Simulation summary

At the rev-vdW-DF2 level, CCHCHCHCCH2CH2CO* + O* -> CCHCHCHCCHCH2CO* + OH* on Rh (211) shows a dTS(C-H), breaking bond of 1.43 Å, a r(H···O) of the newly forming bond in the transition structure of 1.26 Å, a magnitude of the imaginary vibrational wavenumber at the saddle point, slab kept rigid of 1565 cm⁻¹, a q_ads(TS), net Bader charge of -1.54 e and an E_ZPE(TS) − E_ZPE(IS) of -0.17 eV.

According to r2SCAN+rVV10, layered hexagonal (held flat) GaN with Mg on 4.17% of the cation sites and O on 4.17% of the anion sites (stress-free, one quasi-random Ga46Mg2N46O2 cell) (remark: not checked against measurements) has a unit-cell edge length a of 3.310 Å and a c-axis lattice parameter of 4.681 Å.

According to ωB97M-V/SMD//B3LYP-D4, the first transition state in the aqueous cleavage of the Ga-O bond of GaF2(H2O)-OGa(OH)2(H2O) (a cluster model of Ga2O3) by H2O2 (keeping its O-O bond) (3 further explicit waters, etchant at 1 mol/L, a path on which the metal first binds the new group; at this point: Ga-O forms) has a Wiberg bond index (WBI) for the Ga-O bond to the departing group of 0.50, an IAO charge on the central Ga atom of 1.41 e, an IAO-derived partial atomic charge on the O being displaced of -0.83 e and a Wiberg bond index of the forming Ga–O bond of 0.08.

At the r²SCAN level, a Ga atom (neighbours O at 1.82, 1.83 and 1.90 Å; H at 1.63 Å; nearest metal In at 3.04 Å; 1.63 Å from the defect) at an O vacancy holding one H (charge 0; as H on metal; the missing O was bonded to 2 In and 1 Ga; nearest metals In at 1.7 Å, In at 2.0 Å, Ga at 2.2 Å, Zn at 3.4 Å and Zn at 3.5 Å) in amorphous In-Ga-Zn-O (In:Ga:Zn = 1:3:2) (remark: a learned potential made the glass; this form is never the stable one in HSE06) shows a Ns↑ − Ns↓ in the atom's PAW sphere of 0.008 electrons, a p component of the local spin magnetization in the PAW sphere of 0.019 electrons and a d component of the site-projected spin magnetisation (PAW sphere) of 0.006 electrons.

At the BEEF-vdW on rev-vdW-DF2 geometries level, an ordered monolayer of the thiol C8H18S (R-SH → RS* + H*, R = octyl, H* on a surface anion) on adsorbate-free anatase TiO2(101) (5.17 molecules per nm², 2 per cell) (remark: this kind of calculation missed its lab check; such changes were mostly too negative; protons moved, so the layer isn't quite the equation's product) shows a surface-dipole contribution to the work function change on coating (vacuum-level step, no band bending) of -1.29 eV.

According to rev-vdW-DF2 on r2SCAN+rVV10 geometries, one Xe atom in FSG (SiOF) with 7 at.% F (modeled as Si36F8O68) (at one cell's bottleneck, in a ring of 11 Si and 11 O atoms, centred 1.55 Å from the nearest atom of the undisturbed glass, closest contact Xe to F 2.80 Å) (remark: not checked against measurements; the glass is a bond-switching model) has an activation energy for permeation, from the gas phase to the top of the easiest path through the glass of 2.17 eV and a diffusion barrier (highest point on the lowest-barrier path through the glass, relative to the lowest-energy site) of 2.39 eV.

According to RPBE, Zr substituting for Al at the Σ9 (221)[1-10] symmetric tilt grain boundary in CsCl-type NiAl (one Zr atom per 0.25 nm² of boundary, pulled along its normal at 0 K with the lateral lattice held, 56-site bicrystal 4.0 Å across at its narrowest with boundaries 14 Å apart, strain counted from the clean bicrystal's length, tension positive) (remark: a lower structure of the boundary may exist) has a σn at ε = 18% of 17.0 GPa, a σn at ε = 21% of 17.9 GPa, a σn at ε = 24% of 18.5 GPa and a σn at ε = 25.5% of 18.7 GPa.

According to PBEsol ΔSCF on r2SCAN+rVV10 geometries, a C atom (in C2H3O; bonded to 3 H and C) of reacted acetic acid (split into C2H3O (on Hf and O) and OH (on Hf)) on bare (001) surface of monoclinic HfO2 (coverage 0.95 per nm²) (remark: not checked against measurements; the surface is metastable, as it has a lower form; other products may be lower) has a C 1s binding energy minus that of C bonded to 3 H and C in gaseous AcOH of -0.49 eV.